Calculated properties

We ran r²SCAN on Ba$_3$SrCa in Cmcm, no. 63 and found that its 5p orbital population per Ba atom (occupied states) is 6.0 and its centroid of the occupied Ba 5p PDOS (E$_F$ = 0) is -14.60 eV.

When Fe2O(PO4) in Pnma is calculated with r2SCAN+U, the 3d orbital population per Fe atom (occupied states) is 5.9, the centre of gravity of the occupied Fe 3d states with respect to the top of the valence band is -4.95 eV, the 3p orbital population per P atom (occupied states) is 1.0, the centre of gravity of the occupied P 3p states with respect to the top of the valence band is -6.92 eV, the 2p orbital population per O atom (occupied states) is 5.1 and the centre of gravity of the occupied O 2p states with respect to the top of the valence band is -4.50 eV.

When TiPtSi in Pnma, no. 62 is calculated with r²SCAN, the 3d orbital population per Ti atom (occupied states) is 2.9, the centroid of the occupied Ti 3d PDOS (E$_F$ = 0) is -1.98 eV, the 5d orbital population per Pt atom (occupied states) is 8.9, the centroid of the occupied Pt 5d PDOS (E$_F$ = 0) is -4.73 eV, the 3p orbital population per Si atom (occupied states) is 3.1 and the centroid of the occupied Si 3p PDOS (E$_F$ = 0) is -4.28 eV.

We ran r²SCAN on Pt$_4$InB in C2/c, no. 15 and found that its 2p orbital population per B atom (occupied states) is 2.5 and its centroid of the occupied B 2p PDOS (E$_F$ = 0) is -5.71 eV.